Nb4InC2S (#187)
functional: r2SCAN meta-GGA
interband ε2 (3 eV): 15
interband ε2 (5 eV): 12

hcp Y (P63/mmc)
functional: r2SCAN meta-GGA
interband ε2 (0.5 eV): 20
interband ε2 (0.75 eV): 27
interband ε2 (1 eV): 28
interband ε2 (1.25 eV): 23
interband ε2 (1.5 eV): 23
interband ε2 (2 eV): 20

Ca2Au3Ga (Pmm2)
functional: r2SCAN meta-GGA
interband ε2 (0.5 eV): 52
interband ε2 (0.75 eV): 48
interband ε2 (1 eV): 32
interband ε2 (1.25 eV): 25
interband ε2 (1.5 eV): 13
interband ε2 (2 eV): 8.3

HfTiB3 (#63)
functional: r2SCAN meta-GGA
interband ε2 (3 eV): 16
interband ε2 (5 eV): 9.0

YNiRuGe2 (#119)
functional: r2SCAN meta-GGA
interband ε2 (0.5 eV): 47
interband ε2 (0.75 eV): 32
interband ε2 (1 eV): 33
interband ε2 (1.25 eV): 21
interband ε2 (1.5 eV): 22
interband ε2 (2 eV): 13

Ca5Cu2Cd (I4/mcm)
functional: r2SCAN meta-GGA
interband ε2 (3 eV): 2.8
interband ε2 (5 eV): 3.2

Pd3Al2 (#139)
functional: r2SCAN meta-GGA
interband ε2 (3 eV): 5.9
interband ε2 (5 eV): 5.6

SrPtSi2 (#166)
functional: r2SCAN meta-GGA
interband ε2 (0.5 eV): 19
interband ε2 (0.75 eV): 20
interband ε2 (1 eV): 17
interband ε2 (1.25 eV): 13
interband ε2 (1.5 eV): 12
interband ε2 (2 eV): 9.2

PdPtCuIn (#119)
functional: r2SCAN meta-GGA
interband ε2 (0.5 eV): 34
interband ε2 (0.75 eV): 17
interband ε2 (1 eV): 15
interband ε2 (1.25 eV): 15
interband ε2 (1.5 eV): 16
interband ε2 (2 eV): 15

Ca2MgAu6 (P-3m1)
functional: r2SCAN meta-GGA
interband ε2 (0.5 eV): 77
interband ε2 (0.75 eV): 40
interband ε2 (1 eV): 32
interband ε2 (1.25 eV): 22
interband ε2 (1.5 eV): 17
interband ε2 (2 eV): 12

Mg4Ni (#72)
functional: r2SCAN meta-GGA
interband ε2 (3 eV): 7.3
interband ε2 (5 eV): 1.6

Sc6RuP2 (#189)
functional: r2SCAN meta-GGA
interband ε2 (3 eV): 12
interband ε2 (5 eV): 8.3

AuIn3Sn (#12)
functional: r2SCAN meta-GGA
interband ε2 (0.5 eV): 88
interband ε2 (0.75 eV): 79
interband ε2 (1 eV): 90
interband ε2 (1.25 eV): 80
interband ε2 (1.5 eV): 46
interband ε2 (2 eV): 25

Ba3Pd2Sb3 (Cmcm)
functional: r2SCAN+rVV10
interband ε2 (3 eV): 11
interband ε2 (5 eV): 6.4

NbCoZn2 (#216)
functional: r2SCAN meta-GGA
interband ε2 (0.5 eV): 38
interband ε2 (0.75 eV): 19
interband ε2 (1 eV): 39
interband ε2 (1.25 eV): 48
interband ε2 (1.5 eV): 43
interband ε2 (2 eV): 29

SrPtAsO6 (#149)
functional: r2SCAN meta-GGA
interband ε2 (0.5 eV): 6.0
interband ε2 (0.75 eV): 4.2
interband ε2 (1 eV): 0.92
interband ε2 (1.25 eV): 0.90
interband ε2 (1.5 eV): 2.2
interband ε2 (2 eV): 1.2

Sc2Pd8As (P4/mmm)
functional: r2SCAN meta-GGA
interband ε2 (0.5 eV): 24
interband ε2 (0.75 eV): 15
interband ε2 (1 eV): 16
interband ε2 (1.25 eV): 33
interband ε2 (1.5 eV): 31
interband ε2 (2 eV): 33

LaPt4Al (#65)
functional: r2SCAN meta-GGA
interband ε2 (3 eV): 9.8
interband ε2 (5 eV): 7.0

Hf6Si2B (#189)
functional: r2SCAN meta-GGA
interband ε2 (0.5 eV): 45
interband ε2 (0.75 eV): 26
interband ε2 (1 eV): 18
interband ε2 (1.25 eV): 17
interband ε2 (1.5 eV): 25
interband ε2 (2 eV): 29

RuIrPdPt (P4mm)
functional: r2SCAN meta-GGA
interband ε2 (0.5 eV): 211
interband ε2 (0.75 eV): 149
interband ε2 (1 eV): 97
interband ε2 (1.25 eV): 71
interband ε2 (1.5 eV): 58
interband ε2 (2 eV): 29

PtCuSb4 (#14)
functional: r2SCAN meta-GGA
interband ε2 (3 eV): 21
interband ε2 (5 eV): 6.7

BaSrIrO4 (#107)
functional: r2SCAN meta-GGA
interband ε2 (3 eV): 2.0
interband ε2 (5 eV): 2.3

AuGe4Te5 (I4/mmm)
functional: r2SCAN+rVV10
interband ε2 (0.5 eV): 67
interband ε2 (0.75 eV): 62
interband ε2 (1 eV): 71
interband ε2 (1.25 eV): 109
interband ε2 (1.5 eV): 91
interband ε2 (2 eV): 33

LaCu2InSi (#129)
functional: r2SCAN meta-GGA
interband ε2 (3 eV): 13
interband ε2 (5 eV): 7.7

K2MgNpO6 (#225)
functional: r2SCAN meta-GGA
interband ε2 (0.5 eV): 21
interband ε2 (0.75 eV): 7.3
interband ε2 (1 eV): 1.5
interband ε2 (1.25 eV): 0.71
interband ε2 (1.5 eV): 0.02
interband ε2 (2 eV): 1.9

MgZn (Pm-3m)
functional: r2SCAN meta-GGA
interband ε2 (0.5 eV): 30
interband ε2 (0.75 eV): 71
interband ε2 (1 eV): 103
interband ε2 (1.25 eV): 32
interband ε2 (1.5 eV): 15
interband ε2 (2 eV): 5.8

CaNi3P2 (C2/m)
functional: r2SCAN meta-GGA
interband ε2 (3 eV): 9.2
interband ε2 (5 eV): 6.1

La8Ag2Ga (#12)
functional: r2SCAN meta-GGA
interband ε2 (0.5 eV): 87
interband ε2 (0.75 eV): 67
interband ε2 (1 eV): 50
interband ε2 (1.25 eV): 40
interband ε2 (1.5 eV): 32
interband ε2 (2 eV): 21

Pt6Bi2P (C2/m)
functional: r2SCAN meta-GGA
interband ε2 (0.5 eV): 83
interband ε2 (0.75 eV): 43
interband ε2 (1 eV): 33
interband ε2 (1.25 eV): 33
interband ε2 (1.5 eV): 30
interband ε2 (2 eV): 25

SrIn6Sn (#65)
functional: r2SCAN meta-GGA
interband ε2 (0.5 eV): 181
interband ε2 (0.75 eV): 102
interband ε2 (1 eV): 74
interband ε2 (1.25 eV): 54
interband ε2 (1.5 eV): 32
interband ε2 (2 eV): 17

Mo2Ru6B (#225)
functional: r2SCAN meta-GGA
interband ε2 (0.5 eV): 74
interband ε2 (0.75 eV): 56
interband ε2 (1 eV): 58
interband ε2 (1.25 eV): 77
interband ε2 (1.5 eV): 72
interband ε2 (2 eV): 43

Ni3Cu2Ga8 (#65)
functional: r2SCAN meta-GGA
interband ε2 (0.5 eV): 99
interband ε2 (0.75 eV): 61
interband ε2 (1 eV): 36
interband ε2 (1.25 eV): 22
interband ε2 (1.5 eV): 17
interband ε2 (2 eV): 15